Simulation summary

Calculations on SnAl$_{2}$BaO$_{6}$ (P4/mmm) with MACE-MPA-0 (machine-learned potential) yield a ΔE$_{f}$ of -2.37 eV per atom. With rev-vdW-DF2, we obtain for WMoAs2I2 (No. 187) a ΔE$_{f}$ of 0.24 eV per atom. Calculations on NbSi$_{3}$C$_{2}$Ge$_{2}$ (Cm) with PET-OMAD-S (machine-learned potential) yield a ΔE$_{f}$ of 0.05 eV per atom. Calculations on SnMnAs (Fddd) with DFT (PBE) yield a ΔE$_{f}$ of 0.04 eV per atom. Calculations on ordered Zr$_{0.25}$Ti$_{0.75}$Si$_{2}$ (Cm) with r2SCAN meta-GGA (remark: doubtful: it includes the strain energy of another functional's geometry) yield a ΔE$_{f}$ of -0.55 eV per atom. Calculations on ScLaO$_{3}$ (I4/mcm) with MACE-MPA-0+D3(BJ) (machine-learned potential) yield a ΔE$_{f}$ of -3.73 eV per atom. With SevenNet-0 (machine-learned potential), we obtain for ZnBe$_{3}$O$_{3}$S (Pm) a ΔE$_{f}$ of -1.86 eV per atom. With DFT (PBEsol), we obtain for HoOs2Sn2 (I4/mmm) a ΔE$_{f}$ of 0.11 eV per atom.